DFT results

Q: What does DFT-r2SCAN give for IrBaSi$_{2}$ (R$\bar{3}$m)?
A: The bandwidth of hyperbolic dispersion is 0.00 eV and the average interband dielectric loss factor ε″ over the 800–2500 nm band is 27.

Q: What does DFT-r2SCAN give for Pt$_{3}$PdIr (P$\bar{1}$)?
A: The distance between the nearest iridium and platinum atoms is 2.68 angstrom and the distance between the nearest palladium and platinum atoms is 2.74 angstrom.

Task: estimate the r²SCAN+U result for Co$_{4}$MgO$_{8}$ (C2/m).
Answer: electron density-of-states effective mass 7.4 m_0, N$_{c}$ at 300 K 5.1e+20 per cm³, separation between the lowest conduction band and the next one of the same spin 0.00 eV, effective mass of holes 2.7 m_0, m$_{h}$* (DOS) 2.8 m_0 and effective density of states at the valence band edge at 300 K 1.1e+20 per cm³

Task: estimate the DFT-r2SCAN result for BaCr6S8 (R-3).
Answer: volume 19.6 Å³ per atom

Q: What does r²SCAN+rVV10 give for Sr$_{8}$P$_{2}$N$_{3}$ (C2/m)?
A: The Bader partial charge averaged over Sr sites is 1.33 e, the Bader partial charge averaged over P sites is -2.15 e and the Bader partial charge averaged over N sites is -2.02 e.

Q: What does r²SCAN+U give for In2CrSbO8 (Cmmm)?
A: The Neel temperature is 8.5 K, the mean-field estimate of the ordering temperature is 11 K, the Curie-Weiss temperature θ$_{CW}$ is 4.6 K, the spin wave (SW) bandwidth W$_{SW}$ is 9.3 meV, the highest magnon speed is 1.7 km s⁻¹ and the smallest spin wave velocity is 1.3 km s⁻¹.

Q: What does DFT-r2SCAN give for Zn4Be3Si3O12S (P-43n)?
A: The EFG V$_{zz}$ (Zn) is -1.77 ×10²¹ V/m², the EFG asymmetry parameter η at the Zn site is 0.00, the size of the Zn NMR quadrupolar coupling C$_{Q}$ is 5.23 MHz, the highest NQR transition frequency for Zn is 1.57 MHz, the EFG V$_{zz}$ (Be) is 0.00 ×10²¹ V/m² and the EFG V$_{zz}$ (Si) is 0.33 ×10²¹ V/m².

Task: estimate the DFT-r2SCAN result for Sc6P2O (P21/c).
Answer: real part of the dielectric function at 633 nm -0.03 and absorptive part ε$_{2}$ of the complex permittivity for 633 nm light 12